We ran optB88-vdW on Lu2InGaSe6 in P-3m1 (remark: doubtful: the cell isn't fully relaxed) and found that its ΔEf is -0.93 eV atom⁻¹. We ran HSE06 on a 2D sheet of InSbSeTe2 (in the BiSbSeTe2 lattice) and found that its calculated VBM–CBM gap is 0.46 eV.